- tetragonal AlHf₂Ti (space group P4/mmm): MACE-MPA-0 (machine-learned potential) Hill-averaged shear modulus GH 47.37 GPa, Hill-averaged Young's modulus 125.6 GPa, elastic stiffness coefficient c11 189.7 GPa, elastic stiffness coefficient c12 52.27 GPa, elastic stiffness coefficient c13 109.0 GPa, elastic stiffness coefficient c33 165.9 GPa
- rhombohedral BaPdZnGa (space group R3m): PET-MAD-S 1.6 (machine-learned potential) Hill-averaged shear modulus GH 20.07 GPa, Hill-averaged Young's modulus 53.57 GPa, elastic stiffness coefficient c11 106.0 GPa, elastic stiffness coefficient c12 59.97 GPa, elastic stiffness coefficient c13 24.65 GPa, elastic stiffness coefficient c33 75.16 GPa
- Sc3C2 (space group R-3c): PET-OMAD-S (machine-learned potential) Hill-averaged shear modulus GH 73.53 GPa, Hill-averaged Young's modulus 186.2 GPa, elastic stiffness coefficient c11 221.9 GPa, elastic stiffness coefficient c12 88.94 GPa, elastic stiffness coefficient c13 86.12 GPa, elastic stiffness coefficient c33 229.6 GPa
- orthorhombic Nb₂WCN₂ (space group Amm2): PET-OMat-S (machine-learned potential) Hill-averaged shear modulus GH 201.5 GPa, Hill-averaged Young's modulus 501.1 GPa, Poisson's ratio (Hill) 0.243, polycrystalline P-wave velocity 7.596 km s⁻¹, transverse wave speed cT in a polycrystalline solid 4.423 km s⁻¹, Debye temperature from elastic wave velocities 656.6 K
- rhombohedral Cs₄BeSb₂ (space group R3̄m): MACE-MPA-0 (machine-learned potential) Hill-averaged shear modulus GH 3.73 GPa, Hill-averaged Young's modulus 10.17 GPa, elastic stiffness coefficient c11 16.57 GPa, elastic stiffness coefficient c12 10.13 GPa, elastic stiffness coefficient c13 7.48 GPa, elastic stiffness coefficient c33 29.68 GPa
- rhombohedral Mg₂Sn₃S₃Se₂ (space group R3̄m): DFT (PBEsol) Hill-averaged shear modulus GH 31.08 GPa, Hill-averaged Young's modulus 80.14 GPa, elastic stiffness coefficient c11 99.85 GPa, elastic stiffness coefficient c12 40.37 GPa, elastic stiffness coefficient c13 48.61 GPa, elastic stiffness coefficient c33 95.18 GPa
- Cd6ZnSe3Te4 (space group R3m): SevenNet-l3i5+D3(BJ) (machine-learned potential) Hill-averaged shear modulus GH 11.93 GPa, Hill-averaged Young's modulus 32.75 GPa, elastic stiffness coefficient c11 63.16 GPa, elastic stiffness coefficient c12 35.51 GPa, elastic stiffness coefficient c13 30.21 GPa, elastic stiffness coefficient c33 67.60 GPa
- rhombohedral Sr₂AuAs (space group R3̄m): DFT (PBEsol) Hill-averaged shear modulus GH 15.49 GPa, Hill-averaged Young's modulus 39.65 GPa, energy relative to the Fm3̄m phase 97.05 meV per atom, Poisson's ratio (Hill) 0.280, polycrystalline P-wave velocity 2.905 km s⁻¹, transverse wave speed cT in a polycrystalline solid 1.605 km s⁻¹
- monoclinic Sc₂SnSe₄ (space group C2/m): DFT (PBEsol) Hill-averaged shear modulus GH 24.02 GPa, Hill-averaged Young's modulus 61.75 GPa, Poisson's ratio (Hill) 0.285, polycrystalline P-wave velocity 4.062 km s⁻¹, transverse wave speed cT in a polycrystalline solid 2.226 km s⁻¹, Debye temperature from elastic wave velocities 250.5 K
- rhombohedral Ga₅P₂AsSb₂ (space group R3m): PET-MAD-S 1.6 (machine-learned potential) Hill-averaged shear modulus GH 38.36 GPa, Hill-averaged Young's modulus 95.29 GPa, elastic stiffness coefficient c11 115.4 GPa, elastic stiffness coefficient c12 34.81 GPa, elastic stiffness coefficient c13 29.97 GPa, elastic stiffness coefficient c33 134.4 GPa
- tetragonal Li₃InAl₂Te₆ (space group I4̄): PET-MAD-S 1.6 (machine-learned potential) Hill-averaged shear modulus GH 13.21 GPa, Hill-averaged Young's modulus 34.11 GPa, elastic stiffness coefficient c11 37.57 GPa, elastic stiffness coefficient c12 19.16 GPa, elastic stiffness coefficient c13 23.03 GPa, elastic stiffness coefficient c33 40.34 GPa
- Ni2CuZn4 (space group I4/mmm): SevenNet-l3i5 (machine-learned potential) Hill-averaged shear modulus GH 23.77 GPa, Hill-averaged Young's modulus 66.77 GPa, elastic stiffness coefficient c11 120.9 GPa, elastic stiffness coefficient c12 119.4 GPa, elastic stiffness coefficient c13 106.2 GPa, elastic stiffness coefficient c33 144.9 GPa
- monoclinic In₂ZnSnN₄ (space group Pm): MACE-MPA-0+D3(BJ) (machine-learned potential) Hill-averaged shear modulus GH 53.56 GPa, Hill-averaged Young's modulus 141.3 GPa, Poisson's ratio (Hill) 0.319, polycrystalline P-wave velocity 5.516 km s⁻¹, transverse wave speed cT in a polycrystalline solid 2.845 km s⁻¹, Debye temperature from elastic wave velocities 386.9 K
- tetragonal Nb₅Ru (space group P4/mmm): PET-MAD-S 1.6 (machine-learned potential) Hill-averaged shear modulus GH 41.05 GPa, Hill-averaged Young's modulus 112.0 GPa, elastic stiffness coefficient c11 216.5 GPa, elastic stiffness coefficient c12 112.3 GPa, elastic stiffness coefficient c13 92.38 GPa, elastic stiffness coefficient c33 206.6 GPa
- monoclinic Cd₃SbBr₂Cl (space group Pm): MACE-MPA-0 (machine-learned potential) Hill-averaged shear modulus GH 4.01 GPa, Hill-averaged Young's modulus 10.93 GPa, maximum zone-centre vibrational frequency of the computational cell 213.0 cm-1, mixing energy relative to Cd₃SbBr₃ and Cd₃SbCl₃ in the Pm structure -3.699 meV per atom, Poisson's ratio (Hill) 0.363, polycrystalline P-wave velocity 2.182 km s⁻¹
- Mg3BeO4 (space group P63mc): PET-OMAD-S (machine-learned potential) Hill-averaged shear modulus GH 56.37 GPa, Hill-averaged Young's modulus 148.5 GPa, elastic stiffness coefficient c11 210.0 GPa, elastic stiffness coefficient c12 103.7 GPa, elastic stiffness coefficient c13 102.7 GPa, elastic stiffness coefficient c33 183.1 GPa
- trigonal Rb₂PdF₆ (space group P3̄m1): vdW-DF2 Hill-averaged shear modulus GH 12.71 GPa, Hill-averaged Young's modulus 33.40 GPa, elastic stiffness coefficient c11 58.10 GPa, elastic stiffness coefficient c12 22.99 GPa, elastic stiffness coefficient c13 17.76 GPa
- SnSi3Ge6 (space group Cm): DFT (PBEsol) Hill-averaged shear modulus GH 49.08 GPa, Hill-averaged Young's modulus 119.6 GPa, maximum zone-centre vibrational frequency of the computational cell 392.2 cm-1, mixing energy relative to SnGe₉ and SnSi₉ in the Imm2 structure 14.29 meV per atom, Poisson's ratio (Hill) 0.219, empirically predicted hardness HV 7.411 GPa
- orthorhombic Nb₃MoRu₂ (space group Cmmm): PET-MAD-S 1.6 (machine-learned potential) Hill-averaged shear modulus GH 91.01 GPa, Hill-averaged Young's modulus 235.4 GPa, Poisson's ratio (Hill) 0.293, polycrystalline P-wave velocity 5.615 km s⁻¹, transverse wave speed cT in a polycrystalline solid 3.036 km s⁻¹, Debye temperature from elastic wave velocities 398.9 K
- AgZnAsO4 (space group I-4): MACE-MPA-0 (machine-learned potential) Hill-averaged shear modulus GH 20.14 GPa, Hill-averaged Young's modulus 53.36 GPa, elastic stiffness coefficient c11 77.54 GPa, elastic stiffness coefficient c12 46.55 GPa, elastic stiffness coefficient c13 38.67 GPa, elastic stiffness coefficient c33 60.04 GPa
- rhombohedral Y₂Pt₃Cu (space group R3̄m): MACE-MPA-0 (machine-learned potential) Hill-averaged shear modulus GH 52.75 GPa, Hill-averaged Young's modulus 140.4 GPa, elastic stiffness coefficient c11 230.6 GPa, elastic stiffness coefficient c12 95.87 GPa, elastic stiffness coefficient c13 92.50 GPa, elastic stiffness coefficient c33 223.5 GPa
- trigonal SnGe₂O₆ (space group P3̄1m): SevenNet-l3i5 (machine-learned potential) Hill-averaged shear modulus GH 104.7 GPa, Hill-averaged Young's modulus 263.8 GPa, elastic stiffness coefficient c11 336.1 GPa, elastic stiffness coefficient c12 127.1 GPa, elastic stiffness coefficient c13 111.9 GPa, elastic stiffness coefficient c33 281.4 GPa
- trigonal ZrSn₃S₇Se (space group P3m1): PET-MAD-S 1.6+D3(BJ) (machine-learned potential) Hill-averaged shear modulus GH 22.68 GPa, Hill-averaged Young's modulus 57.01 GPa, elastic stiffness coefficient c11 129.0 GPa, elastic stiffness coefficient c12 39.24 GPa, elastic stiffness coefficient c13 12.48 GPa, elastic stiffness coefficient c33 37.63 GPa
- orthorhombic FeAu₅ (space group Cmmm): PET-OMat-S (machine-learned potential) Hill-averaged shear modulus GH 18.06 GPa, Hill-averaged Young's modulus 51.83 GPa, Poisson's ratio (Hill) 0.435, polycrystalline P-wave velocity 3.062 km s⁻¹, transverse wave speed cT in a polycrystalline solid 1.038 km s⁻¹, Debye temperature from elastic wave velocities 136.2 K
- monoclinic Tl₂Sn₂S₃ (space group C2/m): PET-MAD-S 1.6 (machine-learned potential) Hill-averaged shear modulus GH 13.84 GPa, Hill-averaged Young's modulus 35.04 GPa, maximum zone-centre vibrational frequency of the computational cell 260.7 cm-1, Poisson's ratio (Hill) 0.266, polycrystalline P-wave velocity 2.596 km s⁻¹, transverse wave speed cT in a polycrystalline solid 1.467 km s⁻¹
- rhombohedral Na₃WO₃F₃ (space group R3): r2SCAN meta-GGA Hill-averaged shear modulus GH 27.62 GPa, Hill-averaged Young's modulus 70.48 GPa, elastic stiffness coefficient c11 96.43 GPa, elastic stiffness coefficient c12 39.58 GPa, elastic stiffness coefficient c13 33.08 GPa
- tetragonal BeAg₂I₄ (space group I4̄2m): PET-OMAD-S (machine-learned potential) Hill-averaged shear modulus GH 6.16 GPa, Hill-averaged Young's modulus 16.36 GPa, elastic stiffness coefficient c11 20.40 GPa, elastic stiffness coefficient c12 9.96 GPa, elastic stiffness coefficient c13 15.42 GPa, elastic stiffness coefficient c33 25.24 GPa
- cubic Cs₂NaLuI₆ (space group Fm3̄m): PET-MAD-S 1.6+D3(BJ) (machine-learned potential) Hill-averaged shear modulus GH 9.08 GPa, Hill-averaged Young's modulus 22.69 GPa, elastic stiffness coefficient c11 32.14 GPa, elastic stiffness coefficient c12 6.60 GPa, elastic stiffness coefficient c44 7.21 GPa, Poisson's ratio (Hill) 0.250
- Cs2CaCd2S4 (space group C2/m): PET-MAD-S 1.6 (machine-learned potential) Hill-averaged shear modulus GH 16.41 GPa, Hill-averaged Young's modulus 41.19 GPa, Poisson's ratio (Hill) 0.255, polycrystalline P-wave velocity 3.463 km s⁻¹, transverse wave speed cT in a polycrystalline solid 1.986 km s⁻¹, Debye temperature from elastic wave velocities 213.2 K
- monoclinic CsK₃Au₂Bi₂ (space group Pm): Hartree-Fock Hill-averaged shear modulus GH 4.75 GPa, Hill-averaged Young's modulus 12.65 GPa, maximum zone-centre vibrational frequency of the computational cell 138.3 cm-1, mixing energy relative to Cs₂AuBi and K₂AuBi in the Cmcm structure 14.16 meV per atom, Poisson's ratio (Hill) 0.332, polycrystalline P-wave velocity 1.941 km s⁻¹
- NaLiLaScTe4 (space group P2/m): PET-OMat-S (machine-learned potential) Hill-averaged shear modulus GH 16.69 GPa, Hill-averaged Young's modulus 42.09 GPa, maximum zone-centre vibrational frequency of the computational cell 220.2 cm-1, Poisson's ratio (Hill) 0.261, polycrystalline P-wave velocity 3.235 km s⁻¹, transverse wave speed cT in a polycrystalline solid 1.839 km s⁻¹
- Zr3Ir2AgAl3 (space group P-62m): PET-MAD-S 1.6 (machine-learned potential) Hill-averaged shear modulus GH 56.14 GPa, Hill-averaged Young's modulus 148.7 GPa, elastic stiffness coefficient c11 251.7 GPa, elastic stiffness coefficient c12 92.29 GPa, elastic stiffness coefficient c13 132.7 GPa, elastic stiffness coefficient c33 132.0 GPa